compound	symmetry	functional	theoretical bandgap [eV]
TiPdNiGa	F-43m	LDA (VWN)	0.00